We ran DFT (PBEsol) on a (001) thin film of Ir2In5 (ca. 11 Å thick, outermost indium exchanged for lanthanum) and found that its density of states within about 0.2 eV of the Fermi level is 0.401 states/eV per atom. When the MnCoPt2Ni2(1 1 0) surface in P2/m (13.7 Å thick film) is calculated with HSE06 hybrid DFT, the calculated band gap is 0.00 eV. When a neutral Zn-on-Be antisite (site 1 of 2) in Be2Cd2Zn3S7 in Cm (42-atom cell) is calculated with evGW@r²SCAN, the calculated widest gap near the Fermi level is 3.710 eV and the calculated gap between filled and empty levels is 3.710 eV. When MgLaAg2 in P6_3/mmc is calculated with MS-B86bl (remark: doubtful: it includes the strain energy of another functional's geometry), the formation energy is -0.33 eV per atom. We ran HSEsol on the RhSb(0 0 1) surface in Pnma (9.5 Å thick film) (remark: doubtful: it includes the strain energy of another functional's geometry) and found that its surface energy is 1.28 J/m². We ran HISS on a neutral La vacancy in LaNb2Al4 in I4/mmm (28-atom cell) and found that its density of states within about 0.4 eV of the Fermi level is 0.510 states/eV per atom. When the Ta5Mo(1 0 0) surface in C2/m (9.8 Å thick film) is calculated with DFT (PBEsol), the density of states within about 0.2 eV of the Fermi level is 1.000 states/eV per atom. When the MoPt2(1 0 0) surface in Immm (5.5 Å thick film) is calculated with DFT (PBEsol), the density of states within about 0.2 eV of the Fermi level is 0.555 states/eV per atom. We ran HSE06 hybrid DFT on the Ba2ZnBi2(1 0 0) surface in Cmc2_1 (7.3 Å thick film) and found that its calculated smallest direct gap is 0.878 eV. We ran DFT (PBEsol) on RbNaHg2Br6 in R-3 and found that its bulk modulus is 11 GPa. When Zn-site Ca (Ca_Zn) in kesterite copper zinc germanium sulfide (on 1 of 5 sublattice sites) is calculated with PET-OMat-S (machine-learned potential), the substitution energy is -1.73 eV. When ZrAgZn2 in Cmcm is calculated with HSE06 hybrid DFT, the density of states within about 0.4 eV of the Fermi level is 0.411 states/eV per atom. We ran MS0 on W-site vanadium in Rh2WO6 in P4_2/mnm (on 1 of 4 sublattice sites) and found that its density of states within about 0.4 eV of the Fermi level is 0.262 states/eV per atom. When In-site Pb (Pb_In) in D019 Ni3In (on 1 of 6 sublattice sites) is calculated with rVV10 (remark: doubtful: it includes the strain energy of another functional's geometry), the substitution energy is 0.84 eV. When Ru-site Co (Co_Ru) in ZrRuIrAl in F-43m (on 1 of 8 sublattice sites) is calculated with r2SCAN meta-GGA, the lattice constant a is 6.279 Å, the mean distance from the doped site to its 8 nearest neighbours is 2.703 Å and the change in volume per atom is -0.266 %. We ran rMS-RPBEl on the K2Na2ThO4(0 0 1) surface in C2/m (7.1 Å thick film) (remark: doubtful: it includes the strain energy of another functional's geometry) and found that its surface energy is 0.23 J/m².